Calculations on an O vacancy in amorphous InGaZnO4 (cooled at 270 K/ps) (168-atom sample no. 1) with HISS (remark: a learned potential made the glass; not checked against measurements; corrected for the glass's own relaxation) yield an E_CBM − ε(+2/0), each charge state in its own ground-state site of 0.07 eV.
Calculations on the band of the bend of OH bonded to Si (the 4th highest in wavenumber of 4 such; 4 modes per cell) at the reacting site before the step O-H* + HfCl4 → O-HfCl3* + HCl on a-SiO2 terminated by OH at an areal density of 4.1 nm⁻² (in-plane cell area of 1.5 nm²) with PBEsol (remark: such values missed their lab check in r2SCAN+rVV10; one small patch, and a learned potential made the glass) yield a harmonic freq. (intensity-weighted avg.) of 857 cm⁻¹.
With transition-state theory on rev-vdW-DF2//r2SCAN+rVV10, we obtain for the reaction CoCp(CO)2 → C7H4CoO2* + H* (by C-H scission; CoCp(CO)2 = dicarbonyl(cyclopentadienyl)cobalt) at a full inhibitor layer of butanethiol (bound by BuSH → C4H9S* + ½ H2; 5.7 per nm²) on clean (0001) surface of ruthenium (10 Pa gas pressure, 1.57 nm² cell) (remark: not checked against measurements; a higher saddle may lie on the way; an unconfirmed saddle; the inhibitors move aside, over an unknown barrier; with estimated vibrations) a lg(k/s⁻¹) for the reaction starting from the adsorbed state, 250 °C of -18.2.
Calculations on a C atom (bonded to 3 H and Si; C-Si 1.88 Å) of intact adsorbed SiMe2(NMe2)2 on clean α-Al2O3(0001) slab (surface coverage 0.73 nm⁻²) with r2SCAN+rVV10 (remark: at best metastable, as a reacted form is lower) yield a bond distance R(C–H) of 1.09 Å and a height above the topmost non-hydrogen atom of the adsorbate-free surface of 4.7 Å.
With HSE06 at r2SCAN's lattice, we obtain for Ca on Hf's site next to Si on Hf's site in monoclinic HfO2 [P21/c] (charge -2, C1 symmetry, local vibrational mode: the highest of 2, mainly a stretch of O-Si) (remark: its lab check passed, but had no case like this; the structure may be metastable in r2SCAN) a vibrational frequency in the harmonic approximation of 990 cm⁻¹.
Calculations on CH2CHC(C)O on Mo(321) with rev-vdW-DF2 (remark: this method missed its lab check) yield a formation energy referenced to gas-phase CH4, H2O and H2 of 2.19 eV.